[ωB97X-D3(BJ)] gaseous RhCp(vtms), name: (cyclopentadienyl)(vinyltrimethylsilane)rhodium: stockholder (Hirshfeld) charge on Rh = 0.31 e, Hirshfeld fragment charge of Cp = -0.11 e, Hirshfeld charge on the vinyltrimethylsilane ligand = -0.20 e